Computed values

With PBEsol on r2SCAN geometries, we obtain for Ir diffusion by exchange with a vacancy in OsAl (space group Pm-3m) (Al-site species + V_Al pair, chemical-potential range cut off by elemental precipitation or spontaneous vacancies, stability against other compounds not imposed) (remark: the same calculation in r2SCAN missed its lab check; an upper bound; diffusion in real samples may be far faster) an activation energy of diffusion with equilibrium vacancies, Os-rich of 5.80 eV and an activation energy of diffusion with equilibrium vacancies, Al-rich of 6.51 eV.